First-principles data

CuBSeS (space group I2<sub>1</sub>2<sub>1</sub>2<sub>1</sub>), p-type carriers by r²SCAN with spin–orbit coupling -> thermopower at 600 K for a doping level of 1e+18 cm⁻³ 705 uV/K, thermopower at 600 K for a doping level of 1e+19 cm⁻³ 508 uV/K, thermopower at 600 K for a doping level of 1e+20 cm⁻³ 320 uV/K, thermopower at 600 K for a doping level of 1e+21 cm⁻³ 160 uV/K
Sr2CdWO6 (space group P21/c), holes by HSE06 with spin–orbit coupling -> thermopower at 600 K for a doping level of 1e+18 cm⁻³ 796 uV/K, thermopower at 600 K for a doping level of 1e+19 cm⁻³ 598 uV/K, thermopower at 600 K for a doping level of 1e+20 cm⁻³ 402 uV/K, thermopower at 600 K for a doping level of 1e+21 cm⁻³ 214 uV/K
tetragonal Ru2Si3 (space group P-4c2), electrons by HSE06 with spin–orbit coupling -> thermopower at 600 K for a doping level of 1e+18 cm⁻³ -649 uV/K, thermopower at 600 K for a doping level of 1e+19 cm⁻³ -452 uV/K, thermopower at 600 K for a doping level of 1e+20 cm⁻³ -261 uV/K, thermopower at 600 K for a doping level of 1e+21 cm⁻³ -106 uV/K
CBBF (space group R32), p-type carriers by HSE06 with spin–orbit coupling -> thermopower at 600 K for a doping level of 1e+18 cm⁻³ 776 uV/K, thermopower at 600 K for a doping level of 1e+19 cm⁻³ 578 uV/K, thermopower at 600 K for a doping level of 1e+20 cm⁻³ 380 uV/K, thermopower at 600 K for a doping level of 1e+21 cm⁻³ 184 uV/K